DFT results

SnZrS2Te2 (#8) was studied in HSE06+D3(BJ), where its formation energy equals -0.85 eV/atom.